Sc-doped polar orthorhombic (Pca2_1) ZrO2 with Sc on 6.25% of cation sites, compensating vacancies on 1.56% and uncompensated vacancies on 1.56% of the O sites, fully relaxed Zr30Sc2O62 supercell, one special quasi-random structure | LDA (remark: not checked against measurements) | cell length a 5.197 angstrom | b lattice parameter 5.011 angstrom | lattice constant c 5.034 angstrom
amorphous In-Ga-Zn oxide (In:Ga:Zn = 3:1:1), Ga atom (bonded to 4 O at 1.81 to 1.87 Å), defect-free, quenched sample 2 | r2SCAN with semicore states (remark: such values missed their lab check; a learned potential made the glass) | nuclear quadrupole coupling constant C_Q of ⁷¹Ga -22.6 MHz
(2×2) phase of fcc-site O on Ir(111) at 1/4 ML coverage, N atom (bonded to 2 C and Sn; one of 2 alike) of intact adsorbed Sn(NMe2)4, coverage 0.98 × 10¹⁴ cm⁻² | RPBE ΔSCF on r2SCAN+rVV10 geometries (remark: not checked against measurements; partly dissociated, with a bond stretched by over 18%) | vacuum-referenced N 1s binding-energy shift (using the adsorbate-free surface work function) relative to N bonded to 2 C and Sn in gaseous Sn(NMe2)4 -0.52 eV
amorphous InGaZnO4, O atom (bonded to 1 In, 1 Ga and 2 Zn at 1.85 to 2.24 Å), defect-free, quenched sample 2 | LAK on r2SCAN geometries (remark: such values missed their lab check; a learned potential made the glass; the sign means little, as η is near 1) | electric quadrupole coupling constant C_Q of the O-17 nucleus -2.57 MHz
α-quartz SiO2, silver in an interstitial position, ground-state structure at each charge state q | DD-r2SCAN (remark: not checked against measurements) | lowest diagonal component of the elastic dipole tensor in its principal axes, for charge state +1 and a Fermi level at the valence band edge (positive if it swells the crystal) 2.2 eV | elastic dipole tensor, middle principal component, q = +1, E_F at VBM, positive if the defect expands the lattice 2.6 eV | maximum eigenvalue of the elastic dipole tensor P_ij for q = +1 and E_F = E_VBM (positive = expansive) 8.7 eV
gas-phase reaction ZrBr4 + HF → ZrFBr3 + HBr | ωB97M-V//PBE0-D3(BJ) (remark: not checked against measurements; the barrier from the reactants' complex may be much higher) | Δ‡H (one step, 298 K, from separated reactants) 2.1 kJ mol⁻¹ | G_TS − ΣG(separated reactants) at 298 K and 1 bar, one step 40 kJ mol⁻¹ | G_TS − ΣG(separated reactants) at 500 K and 1 bar, one step 66 kJ mol⁻¹ | G_TS − ΣG(separated reactants) at 700 K and 1 bar, one step 92 kJ mol⁻¹
the transition state for diffusion of H into the Si-terminated tetragonal WSi2(112) surface, the most weakly bound atom of an adsorbed layer of 9.7 H atoms/nm² (8 per cell), with the others left on the surface, between its most stable site on the surface and that up to 2.15 Å deep | rev-vdW-DF2 | Δz of H from the topmost clean-surface atoms (positive outward) -1.86 angstrom | distance between H and the closest Si atom 1.65 angstrom | distance between H and the closest W atom 1.74 angstrom | minimum separation between this H and the remaining H adatoms 3.77 angstrom | Bader charge on H -0.62 e
perovskite BaTiO3, (001) film clamped to the lattice of SrMoO3, space group Cm | r2SCAN+rVV10 (remark: not checked against measurements) | energy of the strained cell relative to the stress-free cell 5.4 meV per formula unit | avg. in-plane stress (tensile +, compressive −) -1.3 GPa | imposed biaxial strain (positive values are tensile) -1.11 %
a Si dangling bond (backed by three O) with added H near the interface of SiO2 on Si(001) (model 3), 3.6 Å into the amorphous SiO2 from interface 2 | HISS (remark: one site in one model; a lower structure may be missing; the same calculation in HSE06 missed its lab check) | detachment energy of hydrogen as a free atom, with the charge state staying at 0 4.30 eV | H detachment energy to a free atom (electron chemical potential at the Si valence band top, positive if bound) 4.03 eV | H detachment energy to a free atom (electron chemical potential at Si midgap, positive if bound) 4.30 eV | E_b vs. free H atom (E_F = E_C of Si, positive if bound) 4.30 eV
one F atom replacing one O atom in amorphous In-Ga oxide (In:Ga atomic ratio 1:2), substituting for O that had Ga neighbors at 1.90, 1.90 and 1.97 Å and one In at 2.54 Å, Fermi energy at the conduction band edge, with respect to ½F2 and ½O2 | DD-PBE0 (remark: a learned potential made the glass; not checked against measurements; one site in one model; includes a lasting rearrangement of the glass) | formation energy of the defect in the -1 charge state 1.70 eV
N vacancy near the interface of Si3N4 deposited on the polar faces of GaN, 1.2 Å into the amorphous Si3N4 from interface 1, the Ga face, (0001), of GaN against Si3N4, total charge +2, reaction: H in the N vacancy → the vacancy + H on a nearby anion | HSE06 (remark: one path at one site in one model; the products have a lower arrangement; not checked against measurements) | energy of the final state relative to the initial state 0.12 eV
gaseous GaMe2(NCO), name: (isocyanato)dimethylgallium | ωB97M-V//ωB97X-D3(BJ) | proportion of Ga 4p character in the extra electron's orbital in the optimised anion structure 47 % | proportion of Ga 4s character in the extra electron's orbital in the optimised anion structure 20 % | proportion of C 2p character in the extra electron's orbital in the optimised anion structure 11 % | proportion of H 1s character in the extra electron's orbital in the optimised anion structure 6 % | portion of the geometry-optimised anion's extra-electron orbital falling outside the shells occupied in the free atoms 10 % | r_rms of the extra electron's orbital in the relaxed anion 2.2 angstrom